At the HSE06 on r²SCAN geometries level, an In atom (bonded to 5 O; 2.65 Å from the defect) at an O vacancy holding two H (charge 0; as two H on metals; the missing O was bonded to 1 Ga and 2 Zn; nearest metals Ga at 1.8 Å, Zn at 2.0 Å, Zn at 2.8 Å, In at 2.9 Å and Ga at 3.7 Å) in amorphous InGaZnO4 of low density (4.75 g/cm³) (remark: such values missed their lab check, which had only other elements; a learned potential made the glass) shows a ¹¹⁵In quadrupolar coupling constant C_Q of -161 MHz.